According to r2SCAN meta-GGA, a (0 1 0)-oriented surface of KCN in Cc, #9 (slab thickness = 8.7 Å) (remark: doubtful: it includes the strain energy of another functional's geometry) has a surface energy per unit area of 0.22 J/m².
At the r2SCAN+D3(BJ)-ATM level, a (1 0 0)-oriented surface of PdLaGe2Si in I4mm, #107 (slab thickness = 6.7 Å) shows a surface energy per unit area of 1.10 J/m².
At the AM05 level, the (10-10) surface of CaPd4Ga2Al in R-3m (3.7 Å film) (remark: doubtful: it includes the strain energy of another functional's geometry) shows a surface energy per unit area of 1.38 J/m².
At the TM level, a (0 1 0)-oriented surface of LaRb3Cl6 in C2/m, #12 (slab thickness = 8.0 Å) (remark: doubtful: it includes the strain energy of another functional's geometry) shows a surface energy per unit area of 0.13 J/m².
According to HISS, the (10-10) surface of Cu5In in P-62m (11.9 Å film) (remark: doubtful: it includes the strain energy of another functional's geometry) has a surface energy per unit area of 1.49 J/m².
At the r2SCAN+D3(BJ) level, a (0 0 1)-oriented surface of Ga2La5 in C2/c, #15 (slab thickness = 8.7 Å) shows a surface energy per unit area of 0.99 J/m².
At the r2SCAN meta-GGA level, the (010) surface of Cs2AgCuO4 in Amm2 (13.0 Å film) shows a surface energy per unit area of 0.21 J/m².
According to r2SCAN meta-GGA, the (100) surface of ZrRhAg2 in I4/mmm (3.8 Å film) has a surface energy per unit area of 1.64 J/m².
At the CHGNet 0.3.0 (machine-learned potential) level, a (1 1 0)-oriented surface of L21 AlNi2Hf (slab thickness = 4.3 Å) shows a surface energy per unit area of 1.16 J/m².
At the HSE06 hybrid DFT level, the (100) surface of BaRuZnP in P4/nmm (4.0 Å film) (remark: doubtful: it includes the strain energy of another functional's geometry) shows a surface energy per unit area of 1.05 J/m².
At the DFT (PBEsol) level, a (1 1 0)-oriented surface of CoRh2Se6 in C2/m, #12 (slab thickness = 10.7 Å) shows a surface energy per unit area of 1.25 J/m².
According to HSE06 hybrid DFT, a (1 0 0)-oriented surface of Zr2HfCa3N6 in C2/m, #12 (slab thickness = 7.0 Å) has a surface energy per unit area of 1.02 J/m².
According to vdW-DF3-opt2, a (3 1 1)-oriented surface of Pd2P in Fm-3m, #225 (slab thickness = 8.5 Å) (remark: doubtful: it includes the strain energy of another functional's geometry) has a surface energy per unit area of 1.32 J/m².
According to HSE06 hybrid DFT, a (1 0 0)-oriented surface of GaSr2SbP in P2_1/m, #11 (slab thickness = 20.9 Å) (remark: doubtful: it includes the strain energy of another functional's geometry) has a surface energy per unit area of 0.29 J/m².
According to DFT (PBEsol), a (0 0 1)-oriented surface of Ni8Sb in I4/mmm, #139 (slab thickness = 5.4 Å) has a surface energy per unit area of 2.20 J/m².
According to r2SCAN meta-GGA, a (1 1 0)-oriented surface of MoYN3 in P2_1/m, #11 (slab thickness = 6.0 Å) has a surface energy per unit area of 0.94 J/m².
According to DFT (PBEsol), a (0 0 1)-oriented surface of Tl3ClBr2 in Immm, #71 (slab thickness = 13.7 Å) has a surface energy per unit area of 0.16 J/m².
At the PET-OMat-S (machine-learned potential) level, the (110) surface of Ni3Sn2Sb in Cmcm (11.8 Å film) shows a surface energy per unit area of 1.10 J/m².
According to DFT (PBEsol), the (100) surface of LaCuIn3 in I4mm (6.8 Å film) has a surface energy per unit area of 1.00 J/m².
According to BEEF-vdW, a (0 0 1)-oriented surface of AgS2 in Pa-3, #205 (slab thickness = 9.2 Å) (remark: doubtful: it includes the strain energy of another functional's geometry) has a surface energy per unit area of 0.28 J/m².
At the HISS level, a (1 1 0)-oriented surface of chalcopyrite AlLiTe2 (slab thickness = 6.7 Å) (remark: doubtful: it includes the strain energy of another functional's geometry) shows a surface energy per unit area of 0.41 J/m².
According to vdW-DF2, a (10-10)-oriented surface of Au6SrSi in R-3m, #166 (slab thickness = 3.9 Å) (remark: doubtful: it includes the strain energy of another functional's geometry) has a surface energy per unit area of 0.52 J/m².
At the HSE12s level, a (1 0 0)-oriented surface of Al2CuNi3 in Cmmm, #65 (slab thickness = 6.9 Å) (remark: doubtful: it includes the strain energy of another functional's geometry) shows a surface energy per unit area of 2.09 J/m².
According to MACE-MPA-0 (machine-learned potential), a (1 1 0)-oriented surface of Al4CuCo3 in P4/mmm, #123 (slab thickness = 6.0 Å) has a surface energy per unit area of 1.79 J/m².